Computed values

Crystal & Symmetry & Method & Remark & K$_0$ [GPa] \\
\hline
Ta4CoFe3 & P4/mmm & GGA-PBEsol & - & 239 \\
CoCu$_8$ & I4/mmm & PET-OMat-S (machine-learned potential) & - & 147 \\
Mo3GaC2 & P63/mmc & r²SCAN & - & 233 \\
Ir$_4$CuPd$_3$ & Fmm2 & PET-OMat-S (machine-learned potential) & - & 246 \\
Cr$_5$Rh & P4/mmm & GGA-PBEsol & doubtful & 219 \\
NiAg$_4$ & I4/mmm & EAM (force field) & - & 109 \\
Cd2HgZnS4 & Cm & SevenNet-0 (machine-learned potential) & - & 54 \\
TaNi$_2$Mo$_8$ & C2/m & SevenNet-l3i5 (machine-learned potential) & - & 228 \\